Simulation summary

BEEF-vdW on rescaled rev-vdW-DF2 geometries predicts that Ir substituting for one Ti atom at a depth of 4.7 Å in Si-terminated C54 TiSi2(111) (a < b < c setting) (remark: the same calculation in rev-vdW-DF2 missed its lab check on pure metals; the clean surface is partly reconstructed) has a substitution energy of Ir for Ti relative to bulk Ir and bulk Ti of 0.92 eV.